Computed values

DFT (LDA) run on Sc2S2Se in I-4m2, No. 119 finished: a = 3.775 angstrom, length of lattice vector c = 16.00 angstrom, mass density = 3.393 g/cm^3, mean distance to the closest neighbouring atom = 2.476 angstrom, minimum distance from Se to its nearest neighbors = 2.669 angstrom, longest Se bond length in the first coordination shell = 2.669 angstrom
TPSS run on SiSSe in P3m1, No. 156 (remark: doubtful: it includes the strain energy of another functional's geometry) finished: E_form = -0.44 eV/atom
PBE+D3(BJ) run on TiMo2ReS8 in P3m1, +1% biaxial strain in the (0001) plane finished: volume per atom = 17.7 Å^3/atom
DFT (LDA) run on hafnium telluride (HfTe2) in P-3m1, No. 164 (remark: without LO-TO splitting) finished: maximum zone-center phonon frequency (no LO-TO splitting) = 187 cm-1
PET-OMAD-S (machine-learned potential) run on copper bismuth antimonide (Cu2BiSb) in P-6m2, No. 187 (remark: without LO-TO splitting) finished: maximum zone-center phonon frequency (no LO-TO splitting) = 211 cm-1
r²SCAN+D3(BJ)-ATM run on Li-In compound LiIn3 in Pm-3m, No. 221 finished: density of states within about 0.2 eV of the Fermi energy = 0.371 states/eV per atom
DFT (PBE) run on barium sodium osmium oxide (Ba2NaOsO6) in Fm-3m, No. 225 finished: calculated band gap = 0.00 eV
hybrid DFT (HSE06) run on ScSbSeTe2, 2D slab, biaxial in-plane strain ε = +1.2% (remark: doubtful) finished: IP = 6.17 eV